[WC] rhombohedral SrNiCu2 [R-3m]: electronic density of states near the Fermi level (within about 0.2 eV) = 0.485 states/eV per atom, average Fermi velocity = 4.991 10⁵ m/s
[evGW0@r2SCAN] orthorhombic BaMgTe2O7 [Ama2]: theoretical largest gap near EF = 4.856 eV, theoretical HOMO-LUMO gap = 4.856 eV